{"compound": "glassy InGaZnO4", "system": "In atom (neighbours O at 2.07, 2.11, 2.19, 2.27, 2.28 and 2.33 Å; nearest metal Zn at 2.99 Å; 6.43 Å from the defect) at an O vacancy holding one H (charge 0; as H on metal; the missing O was bonded to 1 In, 2 Ga and 1 Zn; nearest metals Ga at 1.8 Å, Zn at 2.1 Å, In at 2.3 Å, Ga at 2.4 Å and In at 3.3 Å)", "method": "HSE06 on r2SCAN geometries", "remark": "not checked against measurements; a learned potential made the glass; it may ionize in a larger cell; this method's Ga and In couplings were 30 to 70% too small in two measured radicals; the isotropic part lacks core polarization; this form is never the stable one in HSE06", "isotropic ¹¹⁵In hyperfine coupling [MHz]": 61.9, "principal ¹¹⁵In hyperfine value (smallest in size) [MHz]": 60.7, "principal ¹¹⁵In hyperfine value (middle in size) [MHz]": 61.1, "principal ¹¹⁵In hyperfine value (largest in size) [MHz]": 63.9}
{"compound": "amorphous InGaZnO_x (In/Ga/Zn molar ratio 1/1/4)", "system": "In atom (neighbours O at 2.04, 2.06, 2.08 and 2.08 Å; nearest metal Zn at 3.10 Å; 4.53 Å from the defect) at an O vacancy holding one H (charge 0; as H on metal; the missing O was bonded to 1 Ga and 2 Zn; nearest metals Ga at 1.9 Å, Zn at 2.0 Å, Zn at 2.3 Å, In at 2.8 Å and Zn at 3.5 Å)", "method": "r²SCAN", "remark": "not checked against measurements; a learned potential made the glass; it may ionize in a larger cell; this method's Ga and In couplings were 30 to 70% too small in two measured radicals; the isotropic part lacks core polarization; this form is never the stable one in HSE06", "isotropic ¹¹⁵In hyperfine coupling [MHz]": 60.7, "principal ¹¹⁵In hyperfine value (smallest in size) [MHz]": 58.9, "principal ¹¹⁵In hyperfine value (middle in size) [MHz]": 61.4, "principal ¹¹⁵In hyperfine value (largest in size) [MHz]": 61.8}
{"compound": "amorphous In-Ga mixed oxide with a molar In-to-Ga ratio of 1:2", "system": "In atom (neighbours O at 2.08, 2.12, 2.19, 2.21, 2.21 and 2.45 Å; nearest metal Ga at 3.28 Å; 5.79 Å from the defect) at an O vacancy holding one H (charge 0; as H on metal; the missing O was bonded to 1 In and 2 Ga; nearest metals Ga at 1.7 Å, Ga at 1.9 Å, Ga at 3.0 Å, Ga at 3.2 Å and In at 3.3 Å)", "method": "HSE06 on r2SCAN geometries", "remark": "not checked against measurements; a learned potential made the glass; it may ionize in a larger cell; this method's Ga and In couplings were 30 to 70% too small in two measured radicals; the isotropic part lacks core polarization; this form is never the stable one in HSE06", "isotropic ¹¹⁵In hyperfine coupling [MHz]": 107, "principal ¹¹⁵In hyperfine value (smallest in size) [MHz]": 105, "principal ¹¹⁵In hyperfine value (middle in size) [MHz]": 105, "principal ¹¹⁵In hyperfine value (largest in size) [MHz]": 110}
{"compound": "amorphous InGaZnO_x (In/Ga/Zn molar ratio 1/2/1)", "system": "In atom (neighbours O at 2.13, 2.15, 2.16, 2.19, 2.20 and 2.26 Å; nearest metal Zn at 2.90 Å; 5.13 Å from the defect) at an O vacancy with one H 3.8 Å away (charge 0; as H on metal; the missing O was bonded to 1 In and 2 Ga; the metals nearest to the vacant site are In at 1.5 Å, Ga at 1.8 Å, Zn at 2.3 Å, Ga at 2.8 Å and Zn at 3.7 Å)", "method": "r²SCAN", "remark": "not checked against measurements; a learned potential made the glass; this method's Ga and In couplings were 30 to 70% too small in two measured radicals; the isotropic part lacks core polarization; this form is never the stable one in HSE06", "isotropic ¹¹⁵In hyperfine coupling [MHz]": 42.1, "principal ¹¹⁵In hyperfine value (smallest in size) [MHz]": 39.5, "principal ¹¹⁵In hyperfine value (middle in size) [MHz]": 39.7, "principal ¹¹⁵In hyperfine value (largest in size) [MHz]": 47.1}